- Ag<sub>3</sub>Cu<sub>3</sub>N<sub>2</sub> [P-4m2, no. 115]: DFT (PBE) lowest optical phonon at the zone centre (negative if imaginary) 13.09 cm⁻¹
- In<sub>2</sub>GaSb<sub>3</sub> [Imm2, no. 44], [100] axis strained uniaxially by +1.2%: PET-OMat-S (machine-learned potential) lowest optical phonon at the zone centre (negative if imaginary) 39.60 cm⁻¹